## bond-breaking step SiH4* → SiH3* + H* on chlorine-precovered rhodium (211), 5.6 Cl nm⁻², A = 1.07 nm²
harmonic transition-state theory on optB88-vdW//rev-vdW-DF2 results
remark: the same calculation in rev-vdW-DF2 missed its lab check on clean surfaces' barriers; an adsorbed state may be short-lived; only a state on top of the layer, and a chemisorbed one may have been missed; it may split as it lands; no saddle, as the path falls straight to the products
base-10 logarithm of the forward reaction rate constant in s⁻¹ at 200 °C: 11.3
base-10 logarithm of the forward reaction rate constant in s⁻¹ at 300 °C: 11.2
base-10 logarithm of the forward reaction rate constant in s⁻¹ at 400 °C: 11.2

## oxygen loss from adsorbed MoOCl (MoOCl* → MoCl* + O*) on the Mo/Si-terminated (110) slab of tetragonal MoSi2
harmonic transition-state theory on rev-vdW-DF2 results
remark: this method missed its lab check on barriers; the saddle has no imaginary mode on a rigid slab
base-10 logarithm of the forward reaction rate constant in s⁻¹ at 200 °C: -1.4
base-10 logarithm of the forward reaction rate constant in s⁻¹ at 300 °C: 1.1
base-10 logarithm of the forward reaction rate constant in s⁻¹ at 400 °C: 2.8
common logarithm of the rate constant of the back reaction in s⁻¹ per site, at 300 °C and unit coverages: 7.2

## CO(a) → C(a) + O(a) over the Si/Ti-terminated Ti5Si3(0001) facet
harmonic transition-state theory on RPBE//rev-vdW-DF2 results
remark: the program warned about an electronic state
base-10 logarithm of the forward reaction rate constant in s⁻¹ at 200 °C: 2.4
base-10 logarithm of the forward reaction rate constant in s⁻¹ at 300 °C: 4.3
base-10 logarithm of the forward reaction rate constant in s⁻¹ at 400 °C: 5.6
log10 of the fraction of gas-phase collisions with the surface that lead to reaction at 300 °C: 0.0

## reaction H2O* + F* → HF* + OH* on Ir(211) precovered with 12.8 F per nm², A = 1.09 nm²
harmonic transition-state theory on RPBE//rev-vdW-DF2 results
remark: the layer rearranges into a higher form than its reference, and a lower one may exist
log10 of the forward rate constant in site⁻¹ s⁻¹ at 200 °C and unit coverages: -1.7
log10 of the forward rate constant in site⁻¹ s⁻¹ at 300 °C and unit coverages: 0.9
log10 of the forward rate constant in site⁻¹ s⁻¹ at 400 °C and unit coverages: 2.7

## the reaction SiCl4* → SiCl3* + Cl* on Si-terminated Mo3Si(110) precovered with 5.9 I per nm², 1.35 nm² cell
harmonic transition-state theory on RPBE//rev-vdW-DF2 results
remark: the layer rearranges into a higher form than its reference, and a lower one may exist; DFT didn't follow the whole path; may be too fast, as any rise to the separated fragments isn't counted; the reactant is unbound in this method, so this means little
base-10 logarithm of the forward reaction rate constant in s⁻¹ at 200 °C: -31.6
base-10 logarithm of the forward reaction rate constant in s⁻¹ at 300 °C: -24.1
base-10 logarithm of the forward reaction rate constant in s⁻¹ at 400 °C: -18.8

## Si3H8* → SiH3SiH2SiH2* + H* on O-precovered, Si-terminated tetragonal WSi2(112) (12.9 O/nm²), A = 1.24 nm²
harmonic transition-state theory on r2SCAN+rVV10//rev-vdW-DF2 results
remark: the same calculation in rev-vdW-DF2 missed its lab check on clean surfaces' barriers; the surface itself rearranges; it may split as it lands; may include a further rebuilding of the surface
base-10 logarithm of the forward reaction rate constant in s⁻¹ at 200 °C: 0.6
base-10 logarithm of the forward reaction rate constant in s⁻¹ at 300 °C: 2.7
base-10 logarithm of the forward reaction rate constant in s⁻¹ at 400 °C: 4.2

## CHCHCHCH* → CHCHCCH* + H* on Hf/N-terminated HfN(100)
harmonic transition-state theory on RPBE//rev-vdW-DF2 results
base-10 logarithm of the forward reaction rate constant in s⁻¹ at 200 °C: 1.8
base-10 logarithm of the forward reaction rate constant in s⁻¹ at 300 °C: 3.8
base-10 logarithm of the forward reaction rate constant in s⁻¹ at 400 °C: 5.3
common logarithm of the rate constant of the back reaction in s⁻¹ per site, at 300 °C and unit coverages: 5.0

## reaction Ru(CH2CHCHCH2)(PhEt)* → Ru(CH2CHCHCH)(PhEt)* + H* on Ru(0001) precovered with 3.8 NH per nm², 1.59 nm² cell, PhEt: ethylbenzene
harmonic transition-state theory on optB88-vdW//rev-vdW-DF2 results
remark: the same calculation in rev-vdW-DF2 missed its lab check on clean surfaces' barriers; a bond is so stretched that an adsorbate may be little more than its pieces; may be too fast, as any rise to the separated fragments isn't counted
base-10 logarithm of the forward reaction rate constant in s⁻¹ at 200 °C: 6.3
base-10 logarithm of the forward reaction rate constant in s⁻¹ at 300 °C: 7.4
base-10 logarithm of the forward reaction rate constant in s⁻¹ at 400 °C: 8.1

## reaction TiCpCl3* → TiCpCl2* + Cl* on Al-terminated γ-TiAl(110) precovered with 7.3 CH3 per nm², A = 1.37 nm²
harmonic transition-state theory on r2SCAN+rVV10//rev-vdW-DF2 results
remark: the same calculation in rev-vdW-DF2 missed its lab check on clean surfaces' barriers; the surface itself rearranges; the energy of spin polarization is rev-vdW-DF2's; the layer rearranges into a lower form than its reference; counts from the reactant's rearranged layer; the slab's lower magnetic state isn't used; may be too fast, as any rise to the separated fragments isn't counted
base-10 logarithm of the forward reaction rate constant in s⁻¹ at 200 °C: -0.9
base-10 logarithm of the forward reaction rate constant in s⁻¹ at 300 °C: 1.3
base-10 logarithm of the forward reaction rate constant in s⁻¹ at 400 °C: 2.9

## surface reaction NiCl2* + Si* ⟶ NiCl* + SiCl* on the Ni(111) slab
harmonic transition-state theory on RPBE//rev-vdW-DF2 results
remark: the saddle is only one stage's, and another may be higher; a lower minimum lies just before the saddle; DFT didn't follow the whole path
log10 of the forward rate constant in site⁻¹ s⁻¹ at 200 °C and unit coverages: 12.0
log10 of the forward rate constant in site⁻¹ s⁻¹ at 300 °C and unit coverages: 12.1
log10 of the forward rate constant in site⁻¹ s⁻¹ at 400 °C and unit coverages: 12.2

## the reaction Co(tmeda)Cl2* → Co(tmeda)Cl* + Cl* on Si-terminated CoSi2(111) precovered with 6.1 I per nm², 1.49 nm² cell, tmeda: tetramethylethylenediamine
harmonic transition-state theory on r2SCAN+rVV10//rev-vdW-DF2 results
remark: the same calculation in rev-vdW-DF2 missed its lab check on clean surfaces' barriers; an adsorbed state may be short-lived; the layer rearranges into a higher form than its reference, and a lower one may exist; the search may have missed a lower arrangement of the layer; no saddle, and the path may rise further; may be too fast, as any rise to the separated fragments isn't counted
base-10 logarithm of the forward reaction rate constant in s⁻¹ at 200 °C: 11.5
base-10 logarithm of the forward reaction rate constant in s⁻¹ at 300 °C: 11.7
base-10 logarithm of the forward reaction rate constant in s⁻¹ at 400 °C: 11.7

## dissociation of adsorbed Ta(CH3)3Cl2 into adsorbed Ta(CH3)3Cl and Cl on the I-covered, Si-terminated TaSi2(10-12) surface (6.5 I nm⁻²), A = 1.53 nm²
harmonic transition-state theory on RPBE//rev-vdW-DF2 results
remark: the surface itself rearranges; an adsorbed state may be short-lived; the saddle has no imaginary mode on a rigid slab; the layer rearranges into a higher form than its reference, and a lower one may exist; the search may have missed a lower arrangement of the layer; the saddle is mainly another motion than the bond's breaking; may be too fast, as any rise to the separated fragments isn't counted; the reactant is unbound in this method, so this means little
base-10 logarithm of the forward reaction rate constant in s⁻¹ at 200 °C: -19.0
base-10 logarithm of the forward reaction rate constant in s⁻¹ at 300 °C: -13.9
base-10 logarithm of the forward reaction rate constant in s⁻¹ at 400 °C: -10.4

## reaction Mo((CH3)3CNH)((CH3)3CN)(NH)* → Mo((CH3)3CNH)((CH3)3CN)N* + H* on Mo/N-terminated β-Mo2N(001)
harmonic transition-state theory on r2SCAN+rVV10//rev-vdW-DF2 results
remark: the same calculation in rev-vdW-DF2 missed its lab check on barriers
base-10 logarithm of the forward reaction rate constant in s⁻¹ at 200 °C: 5.1
base-10 logarithm of the forward reaction rate constant in s⁻¹ at 300 °C: 6.5
base-10 logarithm of the forward reaction rate constant in s⁻¹ at 400 °C: 7.5
common logarithm of the rate constant of the back reaction in s⁻¹ per site, at 300 °C and unit coverages: 3.9

## CH3N(CH)CH2* → CH3N(CH)CH* + H* on Al/Ru-terminated RuAl(110)
harmonic transition-state theory on RPBE//rev-vdW-DF2 results
base-10 logarithm of the forward reaction rate constant in s⁻¹ at 200 °C: 8.1
base-10 logarithm of the forward reaction rate constant in s⁻¹ at 300 °C: 8.9
base-10 logarithm of the forward reaction rate constant in s⁻¹ at 400 °C: 9.5
common logarithm of the rate constant of the back reaction in s⁻¹ per site, at 300 °C and unit coverages: 5.0

## the reaction Al(N(CH3)2)I* → Al(N(CH3)2)* + I* on Al-terminated D023-ZrAl3(110)
harmonic transition-state theory on r2SCAN+rVV10//rev-vdW-DF2 results
remark: the same calculation in rev-vdW-DF2 missed its lab check on barriers
base-10 logarithm of the forward reaction rate constant in s⁻¹ at 200 °C: 7.4
base-10 logarithm of the forward reaction rate constant in s⁻¹ at 300 °C: 8.3
base-10 logarithm of the forward reaction rate constant in s⁻¹ at 400 °C: 9.0
common logarithm of the rate constant of the back reaction in s⁻¹ per site, at 300 °C and unit coverages: 11.0

## the reaction Si2H6* → 2 SiH3* on Mo(321) precovered with 5.4 Si per nm², 1.11 nm² cell
harmonic transition-state theory on optB88-vdW//rev-vdW-DF2 results
remark: the same calculation in rev-vdW-DF2 missed its lab check on clean surfaces' barriers; an adsorbate has partly split; it may split as it lands; the barrier may be far too high, as the top wasn't joined to the reactant; no saddle, as the path falls straight to the products; further bonds break past the saddle
base-10 logarithm of the forward reaction rate constant in s⁻¹ at 200 °C: 3.2
base-10 logarithm of the forward reaction rate constant in s⁻¹ at 300 °C: 4.8
base-10 logarithm of the forward reaction rate constant in s⁻¹ at 400 °C: 6.0

## elementary step NHNH* → 2NH* on the Pt(111) surface
harmonic transition-state theory on r2SCAN+rVV10//rev-vdW-DF2 results
remark: the same calculation in rev-vdW-DF2 missed its lab check on barriers
base-10 logarithm of the forward reaction rate constant in s⁻¹ at 200 °C: -1.4
base-10 logarithm of the forward reaction rate constant in s⁻¹ at 300 °C: 1.2
base-10 logarithm of the forward reaction rate constant in s⁻¹ at 400 °C: 3.0
common logarithm of the rate constant of the back reaction in s⁻¹ per site, at 300 °C and unit coverages: -11.6
log10 of the fraction of gas-phase collisions with the surface that lead to reaction at 300 °C: -0.1

## reaction SiF2CH3* → CH3* + SiF2* on Si/Ti-terminated C54-TiSi2(131) (axes a < b < c)
harmonic transition-state theory on r2SCAN+rVV10//rev-vdW-DF2 results
remark: the same calculation in rev-vdW-DF2 missed its lab check on barriers
base-10 logarithm of the forward reaction rate constant in s⁻¹ at 200 °C: 5.6
base-10 logarithm of the forward reaction rate constant in s⁻¹ at 300 °C: 7.0
base-10 logarithm of the forward reaction rate constant in s⁻¹ at 400 °C: 7.9
common logarithm of the rate constant of the back reaction in s⁻¹ per site, at 300 °C and unit coverages: 8.8

## detachment of the dmap ligand from AlH(dmap)* on Ni2Al3(10-11) (Al-terminated), dmap: 1-dimethylamino-2-propoxide
harmonic transition-state theory on optB88-vdW//rev-vdW-DF2 results
remark: the same calculation in rev-vdW-DF2 missed its lab check on barriers; DFT didn't follow the whole path
base-10 logarithm of the forward reaction rate constant in s⁻¹ at 200 °C: 3.8
base-10 logarithm of the forward reaction rate constant in s⁻¹ at 300 °C: 5.4
base-10 logarithm of the forward reaction rate constant in s⁻¹ at 400 °C: 6.6
common logarithm of the rate constant of the back reaction in s⁻¹ per site, at 300 °C and unit coverages: 3.5

## reaction NiCp(NO)* → Ni(cyclo[CCHCHCHCH])(NO)* + H* on Al-terminated NiAl(100)
harmonic transition-state theory on r2SCAN+rVV10//rev-vdW-DF2 results
remark: the same calculation in rev-vdW-DF2 missed its lab check on barriers; an adsorbate's ring lies on the surface, and has nearly left its metal; it probably has a faster way to split
base-10 logarithm of the forward reaction rate constant in s⁻¹ at 200 °C: -0.6
base-10 logarithm of the forward reaction rate constant in s⁻¹ at 300 °C: 1.9
base-10 logarithm of the forward reaction rate constant in s⁻¹ at 400 °C: 3.7
common logarithm of the rate constant of the back reaction in s⁻¹ per site, at 300 °C and unit coverages: -2.0

## splitting of adsorbed CH2CHCHC into adsorbed CHCHCHC and one hydrogen adatom on the silicon-terminated (210) face of HfSi (axis lengths b < c < a)
harmonic transition-state theory on rev-vdW-DF2 results
remark: this method missed its lab check on barriers
base-10 logarithm of the forward reaction rate constant in s⁻¹ at 200 °C: 4.0
base-10 logarithm of the forward reaction rate constant in s⁻¹ at 300 °C: 5.6
base-10 logarithm of the forward reaction rate constant in s⁻¹ at 400 °C: 6.7
common logarithm of the rate constant of the back reaction in s⁻¹ per site, at 300 °C and unit coverages: 4.4

## the reaction SiI2CH2CHCH2* → CH2CHCH2* + SiI2* on Ni/Si-terminated NiSi(010) (axes b < a < c)
harmonic transition-state theory on optB88-vdW//rev-vdW-DF2 results
remark: the same calculation in rev-vdW-DF2 missed its lab check on barriers; further bonds break past the saddle
base-10 logarithm of the forward reaction rate constant in s⁻¹ at 200 °C: -1.6
base-10 logarithm of the forward reaction rate constant in s⁻¹ at 300 °C: 1.2
base-10 logarithm of the forward reaction rate constant in s⁻¹ at 400 °C: 3.1
common logarithm of the rate constant of the back reaction in s⁻¹ per site, at 300 °C and unit coverages: 1.3

## reaction Cu(P(CH3)3)(Cp)* → Cu(Cp)* + P(CH3)3* on Al/Cu-terminated θ-CuAl2(101)
harmonic transition-state theory on RPBE//rev-vdW-DF2 results
remark: a bond is so stretched that an adsorbate may be little more than its pieces
base-10 logarithm of the forward reaction rate constant in s⁻¹ at 200 °C: 7.0
base-10 logarithm of the forward reaction rate constant in s⁻¹ at 300 °C: 8.1
base-10 logarithm of the forward reaction rate constant in s⁻¹ at 400 °C: 8.8

## reaction Cu(CF2C(O)CHC(CF3)O)(hfac)* → Cu(CF2C(O)CHC(CF3)O)* + hfac* on Al/Cu-terminated η2-CuAl(001) (axes b < c < a), hfac: hexafluoroacetylacetonate
harmonic transition-state theory on r2SCAN+rVV10//rev-vdW-DF2 results
remark: the same calculation in rev-vdW-DF2 missed its lab check on barriers; only an estimate, as no saddle converged; further bonds break past the saddle
base-10 logarithm of the forward reaction rate constant in s⁻¹ at 200 °C: 6.4
base-10 logarithm of the forward reaction rate constant in s⁻¹ at 300 °C: 7.6
base-10 logarithm of the forward reaction rate constant in s⁻¹ at 400 °C: 8.4
common logarithm of the rate constant of the back reaction in s⁻¹ per site, at 300 °C and unit coverages: 3.8